DFT results

We ran HSE06+SOC on free holes in orthorhombic GaLaOSe$_{2}$ in Pca2$_{1}$ and found that its highest power factor over relaxation time (with a coefficient of at least 100 microvolt per K, 300 K) is 2.7 ×10¹⁰ W/(m K² s) and its highest power factor over relaxation time (with a coefficient of at least 100 microvolt per K, 600 K) is 9.6 ×10¹⁰ W/(m K² s).